OH-terminated α-cristobalite SiO2(101) with 4.9 single Si-OH groups per nm², band of the O-H stretch of weakly hydrogen-bonded OH bonded to Si (the lower in wavenumber of 2 such; 2 modes per cell) at the reacting site before the step Mo(CO)6 → Mo(CO)5* + CO, simulation cell of 1.6 nm²
functional: r2SCAN+rVV10
remark: not checked against measurements
infrared intensity I⊥ (per cell, field perpendicular to the surface plane): 34 km/mol